Calculations on the (110) surface of zinc-blende BePo (F-43m) with r2SCAN yield an ionization energy of 4.9 eV.